Calculated properties

- cubic BaZrO3 (Pm-3m), +1.5% biaxial strain in the (001) plane: PBEsol total (electronic + ionic) dielectric constant 108.2; vs experimental value: unstrained BaZrO3 (cubic perovskite, Pm-3m): static permittivity = 43
- defect chalcopyrite HgGa$_{2}$S$_{4}$, +1% uniaxial deformation along [001]: PBEsol total (electronic + ionic) dielectric constant 11.5
- Ga1 P1 (R$\bar{3}$m), -1% (11$\bar{2}$0) biaxial strain: r2SCAN+D4 total (electronic + ionic) dielectric constant 11.9; vs experimental value: unstrained Ga1 P1 (cubic, F-43m): static permittivity = 11.1
- cubic SrSnO$_{3}$ (Pm$\bar{3}$m): PBEsol total (electronic + ionic) dielectric constant 77.1; vs experimental value: SrSnO3 (Pnma): static permittivity = 12 (ceramic)
- B1 C2 N1 (P222$_{1}$): PBEsol total (electronic + ionic) dielectric constant 6.7
- HfZrO4 (P-4m2): PBE (remark: doubtful) total (electronic + ionic) dielectric constant 137.7; vs experimental value: Hf0.5Zr0.5O2 (alloy, Pca21): static permittivity = 36 (10 nm film, 1 kHz, zero bias, oxygen-rich (10 s ozone dose), ferroelectric, small-signal capacitance)
- Al1 O3 Y1 (R32), -1% uniaxial deformation along [0001]: PBEsol total (electronic + ionic) dielectric constant 18.1; vs experimental value: unstrained Al1 O3 Y1 (phase not stated): static permittivity = 16 (77 K, at 10 GHz)
- ordered Mg$_{0.5}$Cd$_{0.5}$Se (P3m1): r²SCAN total (electronic + ionic) dielectric constant 8.1
- alpha-B$_{6}$O: PBEsol total (electronic + ionic) dielectric constant 6.4
- zinc-blende GaN: PBE total (electronic + ionic) dielectric constant 11.0; vs experimental value: static permittivity = 9.3 (zincblende)
- Al4P3As (Amm2): PBEsol total (electronic + ionic) dielectric constant 10.8
- Br1 Li1 Ni1 O6 (P312), in the unit cell of LiNiO$_{6}$I: PBE (remark: doubtful) total (electronic + ionic) dielectric constant 30.4
- zinc-blende ZnSe: LDA (remark: doubtful) total (electronic + ionic) dielectric constant 10.1; vs experimental value: static permittivity = 9
- ordered In$_{0.5}$Al$_{0.5}$P$_{0.5}$As$_{0.5}$ (Pmm2): PBEsol (remark: doubtful) total (electronic + ionic) dielectric constant 13.2
- Na2SiO3 (Cmc21), -1% biaxial strain in the (010) plane: PBEsol total (electronic + ionic) dielectric constant 5.3
- ordered Sn$_{0.5}$GeSi$_{1.5}$N$_{4}$ (C2/m), +2.4% uniaxial deformation along [100]: PBEsol (remark: doubtful) total (electronic + ionic) dielectric constant 16.5
- rhombohedral Al$_{4}$C$_{3}$, +1.5% (11$\bar{2}$0) biaxial strain: PBEsol total (electronic + ionic) dielectric constant 18.0
- La1 Lu1 O3 (P3m1), +2% uniaxial deformation along [0001]: PBEsol total (electronic + ionic) dielectric constant 21.9; vs experimental value: unstrained La1 Lu1 O3 (perovskite, Pnma): static permittivity = 22 (single crystal)
- ordered Cd$_{0.5}$Zn$_{0.5}$S (P$\bar{4}$m2), at a pressure of 4.5 GPa: r²SCAN total (electronic + ionic) dielectric constant 8.3
- w-AlN, shear strain of +1.12% between the [1$\bar{1}$00] and [0001] directions: PBEsol total (electronic + ionic) dielectric constant 8.6; vs experimental value: unstrained AlN (hexagonal, P63mc): static permittivity = 8.5
- 4H-SiC, -1.5% (0001) biaxial strain: PBEsol total (electronic + ionic) dielectric constant 10.5; vs experimental value: unstrained SiC (4H, P63mc): static permittivity = 10 (300 K)
- diamond cubic Si (Fd$\bar{3}$m): PBE total (electronic + ionic) dielectric constant 13.0; vs experimental value: static permittivity = 11.8 (pure)
- ordered BaZr$_{0.5}$Ti$_{0.5}$O$_{3}$ (P4mm): PBEsol total (electronic + ionic) dielectric constant 54.9
- hexagonal InGaO$_{3}$ (P6$_{3}$/mmc), -1.5% uniaxial deformation along [0001]: PBEsol total (electronic + ionic) dielectric constant 12.5
- ordered Cd$_{0.25}$Zn$_{0.75}$S$_{0.5}$Se$_{0.5}$ (P3m1), at a pressure of 6 GPa: PBE (remark: doubtful) total (electronic + ionic) dielectric constant 9.5
- double perovskite Ba$_{2}$MgWO$_{6}$, -4.5% uniaxial deformation along [001]: PBE total (electronic + ionic) dielectric constant 26.3; vs experimental value: unstrained Ba2MgWO6 (perovskite, Fm-3m): static permittivity = 20 (ceramic, microwave frequency)
- NaLi3H4 (Pmmm), +1.5% biaxial strain in the (100) plane, other dimensions held: PBE total (electronic + ionic) dielectric constant 45.5
- WSeTe (P63mc): PBE+D3(BJ) total (electronic + ionic) dielectric constant 15.8
- ordered Cd$_{0.5}$Zn$_{0.5}$S$_{0.5}$Se$_{0.5}$ (Pmc2$_{1}$), +1.2% uniaxial deformation along [010]: PBEsol (remark: doubtful) total (electronic + ionic) dielectric constant 10.2
- beta-Mg$_{3}$As$_{2}$ (P$\bar{3}$m1), -1% (10$\bar{1}$0) biaxial strain: PBEsol (remark: doubtful) total (electronic + ionic) dielectric constant 22.8
- rock-salt KF, +0.5% uniaxial deformation along [111]: PBEsol total (electronic + ionic) dielectric constant 6.0; vs experimental value: unstrained KF (NaCl structure, Fm-3m): static permittivity = 5.51 (300 K, 500 Hz to 20 MHz)
- ordered W$_{0.5}$Mo$_{0.5}$Te$_{2}$ (P$\bar{6}$m2): PBE+D3(BJ) (remark: doubtful) total (electronic + ionic) dielectric constant 18.6